| Formula | Symmetry | Theory | Remark | Calculated energy gap [eV] | measured |
|---|---|---|---|---|---|
| Sm4GaSbS9 | Aea2 | HSE06 hybrid DFT | 4f levels left out | 3.08 | band gap = 2.23 eV (orthorhombic) |